Computed values

| compound | symmetry | case | functional | remark | result |
|---|---|---|---|---|---|
| tetragonal cadmium diarsenide (CdAs2) | I4122 | arsenic vacancy defect (VAs) | HSE06 | - | (+/0) donor level above the valence band 0.93 eV; (+/0) donor level below the conduction band 0.00 eV |
| monoclinic HgAs2(10-1) surface | C2/m | top layer Hg, then As | r2SCAN+rVV10 | - | WF 4.6 eV |
| monoclinic arsenic triselenide (As2Se3) | C2/m | aluminum incorporated on the arsenic sublattice (AlAs), Wyckoff 4i, x = 0.3, y = 0, z = 0.86, growth conditions giving the defect its lowest formation energy | r2SCAN+rVV10 with HSE06 band edges | further charges may be stable | formation energy with the Fermi level at midgap -0.03 eV |
| ZrV6P4 | P-6m2 | (11-20) surface, ending in P over 2 V | r2SCAN | - | WF 3.8 eV |